Calculated properties

Within mTASK, K2Hg3Sn2S8 (space group Aea2) (on the r2SCAN+rVV10 structure) is found to have a calculated band gap of 2.4 eV. When it is measured, the band gap is 2.39 eV (α, orthorhombic).